Calculated properties

crystal & symmetry & functional & bulk modulus [GPa] \\
\hline
C₁₄H₈Br₂ & P2₁ & r2SCAN+rVV10 & 13 \\
DyAgGe & P6̄2m & r²SCAN & 93 \\
Ba₂Ca₂Sb₂Se & I4/mmm & r2SCAN+rVV10 & 37 \\
K3BiAs6Se12 & P-3 & r2SCAN+rVV10 & 19 \\
NiP₂O₆ & C2/c & r2SCAN+U & 77 \\
Ba₂Pt₆GaGe & R3̄m & r²SCAN & 113 \\
Pd₂ZrAl & P6₃/mmc & r²SCAN & 159 \\
La₃ScS₆ & R3̄ & r2SCAN+rVV10 & 63 \\
Sc4GeTe2Se & P2/m & r²SCAN & 74 \\
NbW₅Mo₄ & P4/mmm & r²SCAN & 286 \\
Mg₃Zr₂In₃ & Pmmm & r²SCAN & 76 \\
C3H3O3N2Br & P21/m & r2SCAN+rVV10 & 14 \\
SrGa₂S₄ & I422 & r²SCAN & 39 \\
CaMgOS & Pca21 & r²SCAN & 76 \\
CsGaHP3O10 & P2/c & r²SCAN & 48 \\
BaScSe₃ & C2/m & r2SCAN+rVV10 & 38 \\
CaBe2Ge2 & P4/nmm & r²SCAN & 80 \\
AgTaO(SeO3)2 & Cmcm & r2SCAN+rVV10 & 53 \\
FeAl5 & I4/mcm & r²SCAN & 96 \\
CoRuGaAl & F4̄3m & r²SCAN & 186 \\
HgCd₂Te₃ & Cc & r2SCAN+rVV10 & 43 \\
KFeAs₂O₇ & P1̄ & r2SCAN+U & 43 \\
Li3MnO4 & Pmn21 & r2SCAN+U & 70 \\
BaPtAl & P4/nmm & r2SCAN+rVV10 & 22 \\